Computed values

clean (110) surface of tungsten, (cyclopentadienyl)tris(dimethylamido)hafnium adsorbed on a full inhibitor layer of N,N-dimethylaniline (bound by PhNMe2 → C8H10N* + ½ H2; 2.0 per nm²), cell footprint 1.48 nm² | rev-vdW-DF2//r2SCAN+rVV10 (remark: not checked against measurements) | energy of molecular adsorption, with negative values meaning bound -0.81 eV
methylated amorphous SiO2 (a model of SiOCH), with 2.8 Si-CH3 and 1.4 OH per nm², MoOF4 adsorbed, 1.45 nm² cell | ωB97M-V//r2SCAN+rVV10 (remark: not checked against measurements; one patch of a glass that a learned potential made; the slab may have a lower form) | energy of molecular adsorption, with negative values meaning bound -0.90 eV